Se1 Si1 Zr1 (P4/nmm, No. 129) / r2SCAN+rVV10 / formation enthalpy -1.24 eV/atom
Cd1 Cl1 H1 Hg1 S3 Zn1 (P-1, No. 2) / HSE06+D3 / formation enthalpy -0.64 eV/atom
Ga4 S4 Sb3 (C2, No. 5), without spin polarization / r2SCAN+D4 / formation enthalpy -0.53 eV/atom
Nb3 Ni17 Sb2 Ta2 Tl1 (P4/mmm, No. 123) / r2SCAN / formation enthalpy -0.26 eV/atom
B1 Hf3 In2 Ti3 (P-62m, No. 189) / PBEsol / formation enthalpy -0.26 eV/atom
CaInSn2N2 (P-3m1) / r2SCAN+rVV10 / formation enthalpy -0.36 eV/atom
La1 N3 O7 Sr5 V2 (P-1, No. 2) / r2SCAN / formation enthalpy -2.59 eV/atom
C8 Ta4 Y4 Zr3 (C2/m, No. 12) / r2SCAN / formation enthalpy -0.64 eV/atom